When EtSH adsorbed on Ge(100)-(2×1), with one Cl on each dimer atom (molecular adsorption, coverage 0.78 nm⁻²) is calculated with r²SCAN+rVV10, the slab deformation energy is 0.00 eV, the adsorbate strain energy (distortion/interaction analysis) is 0.00 eV, the interaction energy (E_int) of the distorted fragments, adsorbate and surface is -0.27 eV and the non-local van der Waals contribution to the adsorption energy is -0.17 eV.
When CH3 adsorbed on α-quartz SiO2(0001) with 9.7 geminal silanols per nm² (coverage 0.70 per nm², intact) is calculated with r²SCAN+rVV10, the slab deformation energy is 0.00 eV, the adsorbate strain energy (distortion/interaction analysis) is 0.00 eV, the interaction energy (E_int) of the distorted fragments, adsorbate and surface is -0.18 eV, the non-local van der Waals contribution to the adsorption energy is -0.09 eV, the ΔZPE of adsorption is 0.04 eV and the highest-frequency harmonic mode of the adsorbate is 3290 1/cm.
We ran r²SCAN+rVV10 on CF2 on the chlorinated (-111) surface of monoclinic HfO2, carrying 2.3 terminal and 6.9 bridging Cl per nm² (molecular adsorption, coverage 0.76 nm⁻²) (remark: at best metastable, as a reacted form is lower in r2SCAN+rVV10) and found that its slab deformation energy is 0.59 eV, its adsorbate strain energy (distortion/interaction analysis) is 0.02 eV, its interaction energy (E_int) of the distorted fragments, adsorbate and surface is -1.06 eV, its non-local van der Waals contribution to the adsorption energy is -0.22 eV, its ΔZPE of adsorption is 0.09 eV and its highest-frequency harmonic mode of the adsorbate is 1259 1/cm.
We ran r²SCAN+rVV10 on NbCl5 on amorphous Al2O3 with 7.2 OH/nm² (molecular adsorption, coverage 0.90 nm⁻²) (remark: one small patch, and a learned potential made the glass; the surface is metastable, as it has a lower form) and found that its slab deformation energy is 0.37 eV, its adsorbate strain energy (distortion/interaction analysis) is 0.54 eV, its interaction energy (E_int) of the distorted fragments, adsorbate and surface is -2.90 eV, its non-local van der Waals contribution to the adsorption energy is -0.48 eV, its ΔZPE of adsorption is 0.02 eV and its highest-frequency harmonic mode of the adsorbate is 412 1/cm.
We ran r²SCAN+rVV10 on NO on a Si(100)-(2×1) slab whose dimer atoms each carry one F (molecular adsorption, coverage 0.85 nm⁻²) (remark: at best metastable, as a reacted form is lower in r2SCAN+rVV10) and found that its slab deformation energy is 0.01 eV, its adsorbate strain energy (distortion/interaction analysis) is 0.00 eV, its interaction energy (E_int) of the distorted fragments, adsorbate and surface is -0.31 eV, its non-local van der Waals contribution to the adsorption energy is -0.14 eV, its ΔZPE of adsorption is 0.03 eV and its highest-frequency harmonic mode of the adsorbate is 1929 1/cm.
When GaMe3 adsorbed on fluorinated rutile TiO2(110), with 5.2 terminal F and 5.2 bridging F per nm² (molecular adsorption, coverage 0.87 nm⁻²) is calculated with r²SCAN+rVV10 (remark: the gap nearly closes, so it's sensitive to the cell and method; the surface is metastable, as it has a lower form; at best metastable, as a reacted form is lower in r2SCAN+rVV10), the slab deformation energy is 0.02 eV, the adsorbate strain energy (distortion/interaction analysis) is 0.02 eV, the interaction energy (E_int) of the distorted fragments, adsorbate and surface is -0.45 eV and the non-local van der Waals contribution to the adsorption energy is -0.30 eV.
We ran r²SCAN+rVV10 on H2O adsorbed on Ir(111), with a quarter layer of O in fcc hollows (2×2) (coverage 0.98 per nm², intact) and found that its slab deformation energy is 0.06 eV, its adsorbate strain energy (distortion/interaction analysis) is 0.01 eV, its interaction energy (E_int) of the distorted fragments, adsorbate and surface is -0.97 eV, its non-local van der Waals contribution to the adsorption energy is -0.18 eV, its ΔZPE of adsorption is 0.10 eV and its highest-frequency harmonic mode of the adsorbate is 3742 1/cm.